crystal	system	method	remark	activation barrier from the adsorbed state [eV]	apparent activation energy relative to the separated reactants [eV]	largest local barrier along the path, from an on-path minimum [eV]
clean Ru(0001)	reaction Mo(NtBu)2(NMe2)2 → Mo(NtBu)(NMe2)2* + NtBu* (Mo(NtBu)2(NMe2)2 = bis(tert-butylimido)bis(dimethylamido)molybdenum), lateral cell area: 1.57 nm²	optB88-vdW//r2SCAN+rVV10	r2SCAN+rVV10 missed its lab check on barriers; other bonds change too	0.34	-3.01	0.45